Computed values

O-site N near the a-Al2O3/a-InGa3Zn2O8 interface, 0.7 Å from interface 1 in a-Al2O3, coordinated by 3 Al | hybrid DFT (HSE06) (remark: one site in one model; this method missed its lab check; includes rebonding) | charge transition level above the a-InGa3Zn2O8 VBM for 0 → -1, at the fixed geometry of the initial charge state 3.71 eV | E_rel (q: 0 → -1, after the vertical transition) 1.58 eV | charge transition level above the a-InGa3Zn2O8 VBM for -1 → 0, at the fixed geometry of the initial charge state 0.32 eV | E_rel (q: -1 → 0, after the vertical transition) 1.81 eV | mass-weighted displacement ΔQ between charge states 0 and -1 5.1 amu^½ Å